According to r2SCAN meta-GGA, ZnNb$_{2}$Ta (P4/mmm) has an electrons per atom (filled shells, Ta 5d) of 4.1, a band centre from the Fermi level (filled shells, Ta 5d) of -1.77 eV, an electrons per atom (filled shells, Nb 4d) of 4.5, a band centre from the Fermi level (filled shells, Nb 4d) of -1.85 eV, an electrons per atom (filled shells, Zn 3d) of 9.9 and a band centre from the Fermi level (filled shells, Zn 3d) of -7.14 eV. According to r²SCAN+rVV10, C$_{8}$H$_{24}$AsInSi$_{2}$ (P-1) has an electrons per atom (filled shells, In 5s) of 1.0, a band centre from the valence band top (filled shells, In 5s) of -4.38 eV, an electrons per atom (filled shells, In 5p) of 1.5, an electrons per atom (filled shells, Si 3p) of 2.0, an electrons per atom (filled shells, C 2p) of 3.7 and a band centre from the valence band top (filled shells, C 2p) of -4.18 eV. At the r²SCAN+U level, UNaBr$_{6}$ (C2) shows an electrons per atom (filled shells, U 6d) of 2.5, an electrons per atom (filled shells, U 5f) of 2.7, a band centre from the valence band top (filled shells, U 5f) of -0.77 eV, an electrons per atom (filled shells, Br 4p) of 5.2 and a band centre from the valence band top (filled shells, Br 4p) of -1.22 eV. At the r²SCAN+rVV10 level, Na2H2P2O6·6H2O (C2/c) shows an electrons per atom (filled shells, H 1s) of 0.4, a band centre from the valence band top (filled shells, H 1s) of -6.77 eV, an electrons per atom (filled shells, P 3p) of 1.5, a band centre from the valence band top (filled shells, P 3p) of -5.15 eV, an electrons per atom (filled shells, O 2p) of 5.0 and a band centre from the valence band top (filled shells, O 2p) of -3.25 eV. According to r2SCAN meta-GGA, Ag$_{2}$CuLa$_{3}$ (P4/mmm) has an electrons per atom (filled shells, La 5d) of 2.3, a band centre from the Fermi level (filled shells, La 5d) of -1.72 eV, an electrons per atom (filled shells, La 4f) of 0.2, a band centre from the Fermi level (filled shells, La 4f) of -1.39 eV, an electrons per atom (filled shells, Cu 3d) of 9.7 and a band centre from the Fermi level (filled shells, Cu 3d) of -2.99 eV. According to r2SCAN meta-GGA, ZnAcCsO$_{3}$ (P2$_{1}$/m) has an electrons per atom (filled shells, Ac 5f) of 0.5, a band centre from the valence band top (filled shells, Ac 5f) of -1.21 eV, an electrons per atom (filled shells, O 2p) of 5.0 and a band centre from the valence band top (filled shells, O 2p) of -1.28 eV. At the r²SCAN+rVV10 level, Ti$_{2}$Te$_{3}$Se (Pm) shows an electrons per atom (filled shells, Se 4p) of 4.5 and a band centre from the Fermi level (filled shells, Se 4p) of -3.40 eV. At the r2SCAN meta-GGA level, ZnCu (Pnma) shows an electrons per atom (filled shells, Cu 3d) of 9.8, a band centre from the Fermi level (filled shells, Cu 3d) of -3.34 eV, an electrons per atom (filled shells, Zn 3d) of 10 and a band centre from the Fermi level (filled shells, Zn 3d) of -7.77 eV. According to r2SCAN meta-GGA, AlMo$_{2}$TiC$_{2}$ (P6$_{3}$/mmc) has an electrons per atom (filled shells, C 2p) of 3.2 and a band centre from the Fermi level (filled shells, C 2p) of -4.60 eV. At the r2SCAN meta-GGA level, BaGaB4O8(OH)·H2O (C2/c) shows an electrons per atom (filled shells, Ba 5p) of 5.9, a band centre from the valence band top (filled shells, Ba 5p) of -9.82 eV, an electrons per atom (filled shells, Ga 4s) of 0.5, a band centre from the valence band top (filled shells, Ga 4s) of -5.85 eV, an electrons per atom (filled shells, Ga 4p) of 0.8 and a band centre from the valence band top (filled shells, Ga 4p) of -3.68 eV. At the r2SCAN meta-GGA level, Zn$_{15}$Ir$_{2}$Y$_{2}$ (R-3m) shows an electrons per atom (filled shells, Y 4d) of 2.8, a band centre from the Fermi level (filled shells, Y 4d) of -2.31 eV, an electrons per atom (filled shells, Ir 5d) of 8.5, a band centre from the Fermi level (filled shells, Ir 5d) of -2.57 eV, an electrons per atom (filled shells, Zn 3d) of 10 and a band centre from the Fermi level (filled shells, Zn 3d) of -7.74 eV. At the r²SCAN+rVV10 level, CdS (Pmmn) shows an electrons per atom (filled shells, Cd 4d) of 10, a band centre from the valence band top (filled shells, Cd 4d) of -7.59 eV, an electrons per atom (filled shells, S 3p) of 5.2 and a band centre from the valence band top (filled shells, S 3p) of -1.92 eV.